Compound, Space group, System, Theory, Lowering of the kink energy by relaxation [meV], "Number of missing neighbours per kink (within 3.20 Å, beyond the straight step's)"
Rh, Fm-3m, "kink in the [1-10]-directed step bounding the (110) terrace, derived from the unreconstructed high-index (10 11 -2) face with one kink every 10.7 Å and 9.9 Å wide terraces", PBEsol, 22, 1